compound & case & method & remark & E$_{bind}$ (E$_F$ at Ge VBM, relative to interstitial H at 6.8 Å depth in Ge, positive = bound) [eV] & binding energy with respect to the hydrogen interstitial 6.8 Å deep in the germanium (positive when bound) for a Fermi level in the middle of the germanium band gap [eV] & hydrogen binding energy relative to its interstitial position 6.8 Å into the germanium (Fermi energy at the conduction-band minimum of Ge, positive if favourable) [eV] \\
\hline
a Ge dangling bond (backed by two Ge and one O) with added H near the interface of Al2O3 on Ge(001) & 0.2 Å into the Ge from interface 2, the lower (001) face of Ge against Al2O3 & HSE06 & one site in one model; a lower structure may be missing; not checked against measurements & 1.49 & 2.00 & 1.37 \\